First-principles data

| Crystal | Symmetry | Case | Method | Remark | Result |
|---|---|---|---|---|---|
| Al₃GaP₄ | #215 | antisite P on the Al sublattice (P_Al) | r2SCAN with HSE06 band edges | - | emission width at 300 K (hole capture at charge +1) 0.28 eV |
| AlGaO₃ | #155 | O-site N (N_O), 9e site (0.71, 0, 0.5) | r2SCAN with HSE06 band edges | further charges may be stable | emission width at 300 K (electron capture at charge 0) 0.76 eV |
| P₄ON₆ | #58 | N-site S (S_N), Wyckoff site 8h, x = 0.18, y = 0.88, z = 0.3 | r2SCAN with HSE06 band edges | further charges may be stable | emission width at 300 K (hole capture at charge -1) 0.73 eV |
| chalcopyrite SnMgAs₂ | - | As-site O (O_As) | r2SCAN+rVV10 with HSE06 band edges | - | emission width at 300 K (hole capture at charge -1) 0.32 eV |
| La₂O₂(SO₄) (lanthanum oxysulfate) | #15 | O-site C (C_O), site (0.09, 0.37, 0.79), multiplicity 8, Wyckoff letter f | r2SCAN with HSE06 band edges | further charges may be stable | emission width at 300 K (hole capture at charge -2) 0.72 eV |
| Be₂CdSe₃ | #43 | Cd-site Fe (Fe_Cd) | r2SCAN with HSE06 band edges | - | emission width at 300 K (hole capture at charge -1) 0.27 eV |
| Sb₄P₆Se₁₈ | #14 | vacant Se site (Va_Se), 4e site (0.13, 0.15, 0.06) | r2SCAN+rVV10 with HSE06 band edges | - | emission width at 300 K (electron capture at charge +2) 0.54 eV |
| SnB2O3F2 | P31m | F on O's site | r2SCAN+rVV10 with HSE06 band edges | further charges may be stable | emission width at 300 K (hole capture at charge 0) 0.70 eV |
| scandium aluminate perovskite | #62 | Sc-site Cr (Cr_Sc) | r2SCAN with HSE06 band edges | - | emission width at 300 K (hole capture at charge -1) 0.72 eV |
| rutile stannic oxide | #136 | Sn-site Au (Au_Sn) | DD-RSH-CAM | further charges may be stable | emission width at 300 K (hole capture at charge 0) 0.72 eV |
| Bi₂Ba₂O₅ | #14 | O-site F (F_O), 4e site (0.31, 0.73, 0.96) | DFT-HSE06 | - | emission width at 300 K (hole capture at charge 0) 0.57 eV |
| cubic hafnium pyrovanadate | #205 | vacant O site (Va_O), 24d: 0.06, 0.7, 0.41 | r2SCAN with HSE06 band edges | further charges may be stable | emission width at 300 K (hole capture at charge +1) 0.61 eV |